DFT results

compound  symmetry  case  functional  remark  Seebeck coefficient at 300 K (doping 1e+18 per cm³) [μV/K]  Seebeck coefficient at 300 K (doping 1e+19 per cm³) [μV/K]  Seebeck coefficient at 300 K (doping 1e+20 per cm³) [μV/K]  Seebeck coefficient at 300 K (doping 1e+21 per cm³) [μV/K]
Rb2SiF6  Fm-3m  holes  r²SCAN+SOC  The holes are so heavy that they may hop rather than move in bands, which the calculation assumes  871  673  474  275
La3SbO3  C2/m  holes  HSE06+SOC  -  535  339  162  36
K₂AuBi  Cmcm, orthorhombic  conduction electrons  HSE06+SOC  -  -405  -214  -77  -34
PbUO4  Pbcm  electrons  r²SCAN+SOC  The undoped crystal's own electrons and holes change the coefficient by 10 μV/K or more up to 10¹⁸ per cm³ at 900 K, and the second set's often at heavier doping and lower temperature too. Those values hang on the gap, and on giving electrons and holes the same relaxation time. r2SCAN usually makes a gap too narrow. HSE06 gives these bands a gap of 2.77 eV; The electrons are so heavy that they may hop rather than move in bands, which the calculation assumes  -741  -542  -345  -155
ZnInGaTe₄  I4̄, tetragonal  conduction electrons  r²SCAN+SOC  -  -452  -260  -102  -40
KNaTeO3·3H2O  P31c  holes  r²SCAN+SOC  -  745  547  348  146
CaNbVO₆  P3̄1c, trigonal  hole carriers  HSE06+SOC  -  733  535  338  151
Zr(PO₄)F  C2/c, monoclinic  conduction electrons  HSE06+SOC  -  -653  -455  -262  -96